{"formula": "rhombohedral Sn4As3", "sg": "#166", "case": "(10-11) surface plane, 10.6 Å thin film", "xc": "PBE", "density of states N(E) averaged over approximately E_F ± 0.2 eV [states/eV per atom]": 0.385}
{"formula": "hcp K", "sg": "P63/mmc", "case": "(0001) surface, 11.7 Å film", "xc": "PBE", "density of states N(E) averaged over approximately E_F ± 0.2 eV [states/eV per atom]": 0.808}
{"formula": "trigonal CoZnTe2", "sg": "#164", "case": "(10-10) surface plane, 10.9 Å thin film", "xc": "PBEsol", "density of states N(E) averaged over approximately E_F ± 0.2 eV [states/eV per atom]": 0.517}
{"formula": "NbW2", "sg": "Fmmm", "case": "(100) surface, 8.0 Å film", "xc": "PBE", "density of states N(E) averaged over approximately E_F ± 0.2 eV [states/eV per atom]": 1.007}
{"formula": "TiW", "sg": "Cmmm", "case": "(010) surface, 6.8 Å film", "xc": "r2SCAN", "density of states N(E) averaged over approximately E_F ± 0.2 eV [states/eV per atom]": 1.570}
{"formula": "orthorhombic MgCuAl2", "sg": "#63", "case": "(001) surface plane, 14.2 Å thin film", "xc": "PBE", "density of states N(E) averaged over approximately E_F ± 0.2 eV [states/eV per atom]": 0.357}
{"formula": "tetragonal HfTi2N3", "sg": "#139", "case": "(110) surface plane, 8.7 Å thin film", "xc": "PBEsol", "density of states N(E) averaged over approximately E_F ± 0.2 eV [states/eV per atom]": 0.475}
{"formula": "moncheite (platinum ditelluride)", "case": "(11-20) surface plane, 6.1 Å thin film", "xc": "LDA", "density of states N(E) averaged over approximately E_F ± 0.2 eV [states/eV per atom]": 0.428}
{"formula": "TiIrSi2", "case": "(010) thin film, thickness t ≈ 9 Å (ordered-cell indices)", "xc": "PBE", "density of states N(E) averaged over approximately E_F ± 0.2 eV [states/eV per atom]": 0.703}
{"formula": "orthorhombic ReCoB", "sg": "#62", "case": "(100) surface plane, 5.6 Å thin film", "xc": "PBEsol", "density of states N(E) averaged over approximately E_F ± 0.2 eV [states/eV per atom]": 0.803}
{"formula": "rhombohedral CoFe", "sg": "#166", "case": "(11-20) surface plane, 8.9 Å thin film", "xc": "LDA", "density of states N(E) averaged over approximately E_F ± 0.2 eV [states/eV per atom]": 1.317, "spin polarisation in the vicinity of the Fermi level [%]": -50.23, "largest atomic spin magnetic moment [Bohr magnetons]": 2.813}
{"formula": "theta-tantalum mononitride", "xc": "AM05", "density of states N(E) averaged over approximately E_F ± 0.2 eV [states/eV per atom]": 0.035}
{"formula": "monoclinic Sn2S2SeTe", "sg": "#8", "case": "2D form, 2-layer-thick film", "xc": "LDA", "density of states N(E) averaged over approximately E_F ± 0.2 eV [states/eV per atom]": 0.195}
{"formula": "monoclinic Pt3Au", "sg": "#15", "xc": "PBE", "density of states N(E) averaged over approximately E_F ± 0.2 eV [states/eV per atom]": 1.229}
{"formula": "R8 germanium", "xc": "PBE", "density of states N(E) averaged over approximately E_F ± 0.2 eV [states/eV per atom]": 0.137}
{"formula": "orthorhombic ordered W0.2Mo0.8", "sg": "#69", "case": "(010) surface plane, 6.7 Å thin film", "xc": "PBE", "density of states N(E) averaged over approximately E_F ± 0.2 eV [states/eV per atom]": 0.887}
{"formula": "titanium mononitride (TiN)", "case": "(001) surface plane, 8.5 Å thin film", "xc": "PBE", "density of states N(E) averaged over approximately E_F ± 0.2 eV [states/eV per atom]": 0.574}
{"formula": "tetragonal LaCo2Ge2", "sg": "#139", "xc": "r2SCAN+rVV10+SOC", "density of states N(E) averaged over approximately E_F ± 0.2 eV [states/eV per atom]": 0.698}
{"formula": "tetragonal ferrous sulfide (FeS)", "sg": "#129", "case": "2D form, number of layers: 1", "xc": "LDA", "density of states N(E) averaged over approximately E_F ± 0.2 eV [states/eV per atom]": 0.477}
{"formula": "orthorhombic CoPdAs", "sg": "#62", "case": "(010) surface plane, 5.5 Å thin film", "xc": "PBEsol", "density of states N(E) averaged over approximately E_F ± 0.2 eV [states/eV per atom]": 0.777}
{"formula": "WSiC2", "sg": "R3m", "case": "(11-20) surface, 9.3 Å film", "xc": "PBE", "density of states N(E) averaged over approximately E_F ± 0.2 eV [states/eV per atom]": 0.405}
{"formula": "monoclinic TaMo3Se8", "sg": "#8", "case": "2D form, 2-layer-thick film", "xc": "LDA", "density of states N(E) averaged over approximately E_F ± 0.2 eV [states/eV per atom]": 0.397}
{"formula": "rhombohedral CdCoTe2", "sg": "#160", "xc": "PBE", "remark": "not the ground state", "density of states N(E) averaged over approximately E_F ± 0.2 eV [states/eV per atom]": 0.704, "mean carrier speed at the Fermi energy [10⁵ m/s]": 3.173, "spin polarisation in the vicinity of the Fermi level [%]": -18.19, "largest atomic spin magnetic moment [Bohr magnetons]": 1.518}
{"formula": "orthorhombic Hf2Ti2NbN5", "sg": "#44", "xc": "r2SCAN", "density of states N(E) averaged over approximately E_F ± 0.2 eV [states/eV per atom]": 0.416}